First-principles data

[PET-MAD-S 1.6 (machine-learned potential)] rock-salt lead(II) selenide (Fm-3m), (110) surface plane, d_slab = 4.4 Å: specific surface energy = 0.2 J/m²
[GGA-PBEsol] antifluorite Mg2Ge (Fm-3m), (111) surface, 7.3 Å film: specific surface energy = 0.6 J/m²